{"compound": "bare (0001) face of ruthenium", "system": "reaction Hf(NMe2)4 → C8H23HfN4* + H* (by C-H scission; Hf(NMe2)4 = tetrakis(dimethylamido)hafnium) at a full inhibitor layer of hexamethyldisilazane (bound by SiMe3(NHSiMe3) → Si2C6H18N* + ½ H2; 1.9 per nm²), less one molecule per cell,, simulation cell cross-section 1.57 nm²", "method": "r2SCAN+rVV10", "remark": "other bonds change too", "Bader charge of the reacting Ru atom at the transition state [e]": 0.07, "Bader charge of the reacting C atom at the transition state [e]": 0.14, "Bader charge of the reacting H atom at the transition state [e]": -0.02}